HSE06 predicts that O-site S next to Si-site Ge in α-quartz SiO2 (charge -1, spin 1/2, about C1 symmetry, nucleus: O with 1 Si at 1.58 Å and 1 Ge at 1.82 Å, 1.82 Å from the atom with the most spin) (remark: a lower, rearranged state exists) has an oxygen-17 hyperfine interaction tensor eigenvalue closest to zero of -26.3 MHz, a ¹⁷O A-tensor eigenvalue of intermediate magnitude of -26.5 MHz, a ¹⁷O HFC principal value Aii (greatest in magnitude) of -33.4 MHz and a core-polarization contribution to the ¹⁷O isotropic hyperfine coupling constant of 0.84 MHz.
HSE06 gives O-site F next to Zr-site Al in m-ZrO2 (charge +1, spin 1/2, on the O site with 3 Zr at a mean 2.09 Å, about C1 symmetry, nucleus: O with 1 Al at 1.93 Å and 3 Zr at 2.24 to 2.77 Å, 2.38 Å from the atom with the most spin) (remark: a lower, rearranged state exists) an oxygen-17 hyperfine interaction tensor eigenvalue closest to zero of -1.75 MHz, a ¹⁷O A-tensor eigenvalue of intermediate magnitude of -2.01 MHz, a ¹⁷O HFC principal value Aii (greatest in magnitude) of -100 MHz and a core-polarization contribution to the ¹⁷O isotropic hyperfine coupling constant of 28.0 MHz.
HSE06 gives a H interstitial next to Zr-site La in ordered Hf0.5Zr0.5O2 (Pc, monoclinic) (polar orthorhombic phase, Hf and Zr in alternate (001) planes, charge +1, spin 1/2, about C1 symmetry, nucleus: O with 1 Zr at 2.13 Å, 2 Hf at 2.15 to 2.24 Å and 1 La at 2.46 Å, 4.68 Å from the atom with the most spin) (remark: a lower, rearranged state exists) an oxygen-17 hyperfine interaction tensor eigenvalue closest to zero of -0.78 MHz, a ¹⁷O A-tensor eigenvalue of intermediate magnitude of -0.79 MHz, a ¹⁷O HFC principal value Aii (greatest in magnitude) of -8.88 MHz and a core-polarization contribution to the ¹⁷O isotropic hyperfine coupling constant of 2.24 MHz.
HSE06 gives Zn-site Mo in B4 ZnO (charge +3, spin 1/2, about Cs symmetry, nucleus: O with 1 Mo at 1.86 Å and 3 Zn at 2.10 to 2.20 Å, 1.86 Å from the atom with the most spin, mean of 2 alike) an oxygen-17 hyperfine interaction tensor eigenvalue closest to zero of 7.18 MHz, a ¹⁷O A-tensor eigenvalue of intermediate magnitude of 8.23 MHz, a ¹⁷O HFC principal value Aii (greatest in magnitude) of -21.3 MHz and a core-polarization contribution to the ¹⁷O isotropic hyperfine coupling constant of 4.88 MHz.
HSE06 predicts that a vacancy of O next to a vacancy of O in ZrSiO4 (I41/amd) (charge -3, spin 1/2, about C1 symmetry, nucleus: O with 1 Si at 1.61 Å and 2 Zr at 2.18 to 2.42 Å, 3.73 Å from the atom with the most spin) has an oxygen-17 hyperfine interaction tensor eigenvalue closest to zero of -5.16 MHz, a ¹⁷O A-tensor eigenvalue of intermediate magnitude of -5.30 MHz, a ¹⁷O HFC principal value Aii (greatest in magnitude) of -8.49 MHz and a core-polarization contribution to the ¹⁷O isotropic hyperfine coupling constant of 0.51 MHz.
HSE06 gives O-site F next to Y-site Ca in C-type Y2O3 (charge +1, spin 1/2, on the Y site with 6 O at a mean 2.28 Å, about C1 symmetry, nucleus: O with 4 Y at 2.24 to 2.34 Å, 2.84 Å from the atom with the most spin) an oxygen-17 hyperfine interaction tensor eigenvalue closest to zero of 3.52 MHz, a ¹⁷O A-tensor eigenvalue of intermediate magnitude of 3.67 MHz, a ¹⁷O HFC principal value Aii (greatest in magnitude) of -32.6 MHz and a core-polarization contribution to the ¹⁷O isotropic hyperfine coupling constant of 10.3 MHz.
HSE06 gives La on Hf's site next to interstitial H in HfSiO4 (I41/amd) (charge +2, spin 1, about C1 symmetry, nucleus: O with 1 Si at 1.66 Å and 2 Hf at 2.19 to 2.29 Å, 2.25 Å from the atom with the most spin) (remark: the defect's images may have set the spin's place) an oxygen-17 hyperfine interaction tensor eigenvalue closest to zero of 1.37 MHz, a ¹⁷O A-tensor eigenvalue of intermediate magnitude of 2.08 MHz, a ¹⁷O HFC principal value Aii (greatest in magnitude) of -84.4 MHz and a core-polarization contribution to the ¹⁷O isotropic hyperfine coupling constant of 24.2 MHz.
HSE06 gives F on O's site next to Zn on Al's site in α-Al2O3 (R-3c) (charge +1, spin 1/2, about C1 symmetry, nucleus: O with 4 Al at 1.87 to 2.03 Å, 2.51 Å from the atom with the most spin) an oxygen-17 hyperfine interaction tensor eigenvalue closest to zero of 5.23 MHz, a ¹⁷O A-tensor eigenvalue of intermediate magnitude of 5.31 MHz, a ¹⁷O HFC principal value Aii (greatest in magnitude) of -56.0 MHz and a core-polarization contribution to the ¹⁷O isotropic hyperfine coupling constant of 16.9 MHz.